Computed values

HSEsol predicts that RbPb26Se26F (space group I4mm) has a density of 8.17 g cm⁻³ and an energy relative to the most stable decomposition products of 22 meV per atom.
DFT (r2SCAN) predicts that calcium iridium germanide (CaIrGe) (space group P4/nmm, tetragonal) has a density of 8.34 g cm⁻³, an energy relative to the most stable decomposition products of 24 meV per atom, an atomization energy per atom of 5.09 eV atom⁻¹ and an electronic density of states at the Fermi level N(EF) of 0.51 per eV per atom.